{"compound": "MgCdS2", "space_group": "Pmc21", "system": "neutral Mg-on-Cd antisite, 32-atom cell, from the pure elements", "method": "r²SCAN", "defect formation energy [eV]": -1.7}
{"compound": "RuPtNiAl3", "space_group": "P4mm", "system": "neutral Ni-on-Pt antisite, 24-atom cell, from the pure elements", "method": "SevenNet-l3i5 (machine-learned potential)", "defect formation energy [eV]": 0.8}
{"compound": "Ir₃RhSi₄", "space_group": "Pm, No. 6", "system": "neutral native Ir interstitial (Irᵢ), 32-atom supercell, elemental reference states", "method": "r2SCAN+SOC", "remark": "doubtful: it includes the strain energy of another functional's geometry", "defect formation energy [eV]": 3.1}
{"compound": "BaSrAgSb", "space_group": "F4̄3m, No. 216", "system": "neutral vacancy on the Ba sublattice (V_Ba), 32-atom supercell, elemental reference states", "method": "r²SCAN", "remark": "doubtful", "defect formation energy [eV]": 2.8}
{"compound": "Sn₂Sb₂Se₅", "space_group": "P3̄m1, No. 164", "system": "neutral vacancy on the Sb sublattice (V_Sb), 36-atom supercell, elemental reference states", "method": "r2SCAN+rVV10", "defect formation energy [eV]": 1.0}
{"compound": "Sr₂YRh₄Sb₃", "space_group": "P4̄m2, No. 115", "system": "neutral vacancy on the Sr sublattice (V_Sr), 30-atom supercell, elemental reference states", "method": "MACE-MPA-0 (machine-learned potential)", "defect formation energy [eV]": 2.9}
{"compound": "InGa2Al2P5", "space_group": "Cm", "system": "neutral P vacancy (next to 1 Al, 2 Ga and 1 In), 30-atom cell, from the pure elements", "method": "HSE06", "remark": "doubtful: it includes the strain energy of another functional's geometry", "defect formation energy [eV]": 3.8}
{"compound": "ordered In₀.₅Ga₀.₃₇₅Al₀.₁₂₅P", "space_group": "Pm, No. 6", "system": "neutral In antisite on the Ga site (In_Ga) (site 2 of 3), 32-atom supercell, elemental reference states", "method": "rev-vdW-DF2", "remark": "doubtful: it includes the strain energy of another functional's geometry", "defect formation energy [eV]": 0.6}
{"compound": "NbMo₁₁Al₄", "space_group": "I4̄2m, No. 121", "system": "neutral vacancy on the Mo sublattice (V_Mo) (site 1 of 3), 32-atom supercell, elemental reference states", "method": "SOGGA11", "remark": "doubtful: it includes the strain energy of another functional's geometry", "defect formation energy [eV]": 3.2}
{"compound": "YPtAu₂", "space_group": "I4̄m2, No. 119", "system": "neutral Pt antisite on the Y site (Pt_Y), 36-atom supercell, elemental reference states", "method": "GGA-PBEsol", "defect formation energy [eV]": 3.3}
{"compound": "LiVO₂", "space_group": "I4₁/amd, No. 141", "system": "neutral native O interstitial (Oᵢ), 32-atom supercell, elemental reference states", "method": "r²SCAN", "remark": "doubtful: two programs disagree under PBEsol", "defect formation energy [eV]": 1.5}
{"compound": "TiAu₂Sn", "space_group": "P4/mmm, No. 123", "system": "neutral Ti antisite on the Au site (Ti_Au), 32-atom supercell, elemental reference states", "method": "r²SCAN", "defect formation energy [eV]": -0.5}
{"compound": "ordered Hf₀.₅Ti₀.₅Br₃", "space_group": "P3̄1m, No. 162", "system": "neutral vacancy on the Br sublattice (V_Br), 24-atom supercell, elemental reference states", "method": "r²SCAN", "remark": "doubtful: it includes the strain energy of another functional's geometry", "defect formation energy [eV]": 3.1}
{"compound": "TiPt6Sn", "space_group": "P4/mmm", "system": "neutral Pt-on-Sn antisite, 32-atom cell, from the pure elements", "method": "HSE06", "remark": "doubtful: it includes the strain energy of another functional's geometry", "defect formation energy [eV]": 2.0}
{"compound": "MgPd₂Ga", "space_group": "P4/mmm, No. 123", "system": "neutral Ga antisite on the Pd site (Ga_Pd), 32-atom supercell, elemental reference states", "method": "r²SCAN", "defect formation energy [eV]": 1.3}
{"compound": "Rb2GeAs2", "space_group": "Ibam", "system": "neutral Rb vacancy, 30-atom cell, from the pure elements", "method": "r2SCAN+D3(BJ)", "remark": "doubtful: it includes the strain energy of another functional's geometry", "defect formation energy [eV]": 2.3}
{"compound": "Pb₃S₂Te", "space_group": "P1̄, No. 2", "system": "neutral vacancy on the Pb sublattice (V_Pb) (next to 5 S and 1 Te), 24-atom supercell, elemental reference states", "method": "HSE06", "remark": "doubtful: it includes the strain energy of another functional's geometry", "defect formation energy [eV]": 2.6}
{"compound": "TiBi₂FeO₆", "space_group": "R3, No. 146", "system": "neutral vacancy on the Bi sublattice (V_Bi) (site 2 of 2), 30-atom supercell, elemental reference states", "method": "r²SCAN", "defect formation energy [eV]": -0.1}
{"compound": "ScV4Al8", "space_group": "I4/mmm", "system": "neutral Sc-on-V antisite, 26-atom cell, from the pure elements", "method": "WC", "remark": "doubtful: it includes the strain energy of another functional's geometry", "defect formation energy [eV]": 0.8}
{"compound": "Ta₂RuAl₃", "space_group": "P6₃/mmc, No. 194", "system": "neutral Ta antisite on the Ru site (Ta_Ru), 36-atom supercell, elemental reference states", "method": "MACE-MPA-0 (machine-learned potential)", "defect formation energy [eV]": 1.8}
{"compound": "ordered TiMnCoGa₀.₅Al₀.₅", "space_group": "P4̄m2, No. 115", "system": "neutral Al antisite on the Co site (Al_Co), 32-atom supercell, elemental reference states", "method": "TM", "remark": "doubtful: it includes the strain energy of another functional's geometry", "defect formation energy [eV]": 0.3}
{"compound": "TiRuSi", "space_group": "Pnma, No. 62", "system": "neutral Ti antisite on the Si site (Ti_Si), 24-atom supercell, elemental reference states", "method": "rSCAN", "remark": "doubtful: it includes the strain energy of another functional's geometry", "defect formation energy [eV]": 2.1}
{"compound": "V₃W₂Al", "space_group": "P4/mmm, No. 123", "system": "neutral W antisite on the Al site (W_Al), 24-atom supercell, elemental reference states", "method": "PET-MAD-S 1.6 (machine-learned potential)", "defect formation energy [eV]": 0.2}
{"compound": "ordered Cd₁.₅Zn₀.₅SnO₄", "space_group": "Pm, No. 6", "system": "neutral Zn antisite on the Sn site (Zn_Sn) (site 2 of 2), 28-atom supercell, elemental reference states", "method": "GGA-PBEsol", "defect formation energy [eV]": 4.4}